Calculated properties

Formula; Space group; System; Functional; Remark; Result
α-cristobalite SiO2(101) with 4.9 single silanols per nm²; -; band of the O-H stretch of OH bonded to Ga (2 modes per cell) at the reacting site before the step Ga-O-H* + HfCl4 → Ga-O-HfCl3* + HCl (earlier: GaMe3 binds at O-H and loses Me as CH4, then H2O replaces the grafted group's Me with OH, releasing CH4 (twice)), 1.6 nm² cell; rev-vdW-DF2; such values missed their lab check in r2SCAN+rVV10; intensity-weighted ⟨ν̃_harm⟩ 3694 cm⁻¹
monoclinic hafnium(IV) oxide; P2_1/c, No. 14; (Ta_Hf + H_i) complex, charge -1, C1 symmetry, local vibrational mode: the 3rd highest of 3; r2SCAN; -; "ν_harm 996 cm⁻¹; harmonic LVM frequency (one oxygen close to the defect as ¹⁸O instead of ¹⁶O) 991 cm⁻¹"
amorphous Al2O3 with 7.2 OH per nm²; -; "band of the bend of OH bonded to Al (mixed with the Al-O stretch of O bonded to two Al and Hf; one mode per cell) at the reacting site after the step O-H* + HfCl4 → O-HfCl3* + HCl, 1.1 nm² cell"; PBEsol; "such values missed their lab check in r2SCAN+rVV10; one small patch, and a learned potential made the glass; other bonds also changed, which the equation doesn't show; the product may have lower forms"; ν̃_harm 746 cm⁻¹
otherwise H-saturated Si(001)-2×1 with one Ge surface layer; -; band of the symmetric Ge-Si stretch of Si bonded to two Ge (one mode per cell) at the reacting site after the step SiH2* → Si* + H2(g) (bridging the two atoms of one dimer (Ge and Ge)), lateral cell size 2.4 nm²; rev-vdW-DF2; the product may have lower forms; ν̃_harm 369 cm⁻¹
β-Si3N4; P63/m; B on Si's site next to P on Si's site, charge +1, C1 symmetry, local vibrational mode: the 2nd highest of 2 found about its light atoms, in a phonon gap; HSE06 at r²SCAN's lattice; "its lab check passed, but had no case like this; the defect has a further local mode, which wasn't calculated; may lie within the host's longitudinal optical band"; harmonic frequency calculated in the 84-atom host supercell with one k-point 773 cm⁻¹
4H-carborundum; -; complex formed by vanadium at the Si position and a C interstitial, 4H polytype, charge +3, Cs symmetry, local vibrational mode: the 2nd highest of 4; RPBE at r²SCAN's lattice; may lie within the host's longitudinal optical band; ν_harm 957 cm⁻¹
Ru(0001), with a quarter layer of O in hcp hollows (2×2); -; "band of the Ru-O stretch of O bonded to three Ru and Ti (the higher in wavenumber of 2 such; one mode per cell) at the reacting site after the step Ti(NMe2)4 → Ti(NMe2)3* + NMe2*, 1.0 nm² cell"; PBEsol; "such values missed their lab check in r2SCAN+rVV10; the product may have lower forms"; ν̃_harm 468 cm⁻¹
bare Ir(111); -; gain peak (mostly the C-C stretch of CH bonded to two C and Ru) in the infrared difference spectrum (after less before, reacting groups only, field normal to the surface, 20 cm-1 line width) of the step RuCp2 → Ru(C5H5)* + C5H5*, 1.0 nm² cell; r²SCAN+rVV10; "such values missed their lab check in r2SCAN+rVV10; the product may have lower forms"; ν̃_harm 1128 cm⁻¹
Ge(100)-(2×1):H,SH (one of each per dimer, SH at the same end of every dimer in a row); -; band of the symmetric Si-C stretch of CH3 bonded to Si (one mode per cell) at the reacting site after the step S-H* + SiMe3(NMe2) → S-SiMe3* + HNMe2, lateral cell size 1.3 nm²; rev-vdW-DF2; the product may have lower forms; ν̃_harm 611 cm⁻¹
amorphous InGaZnO4 with 6.9 OH per nm²; -; band of the torsion of OH bonded to Ga (one mode per cell) at the reacting site before the step O-H* + WF6 → O-WF5* + HF, 1.2 nm² cell; r²SCAN+rVV10; "such values missed their lab check in r2SCAN+rVV10; one small patch, and a learned potential made the glass"; "ν̃_harm 522 cm⁻¹; vibrational wavenumber in the harmonic approximation with hydrogen exchanged for deuterium 381 cm⁻¹"
wurtzite gallium mononitride; P6_3mc, No. 186; (B_Ga + Va_N) complex, charge +1, C3v symmetry, local vibrational mode: the 2nd highest of 5, mostly of atoms other than the defect's B; HSE06 at r²SCAN's lattice; -; ν_harm 812 cm⁻¹
bare (110)-oriented Mo; -; band of the antisymmetric deformation of CH3 bonded to Si (2 modes per cell) at the reacting site after the step SiHMe3 → SiMe3* + H*, lateral cell size 1.1 nm²; rev-vdW-DF2; "such values missed their lab check in r2SCAN+rVV10; the product may have lower forms"; intensity-weighted ⟨ν̃_harm⟩ 1400 cm⁻¹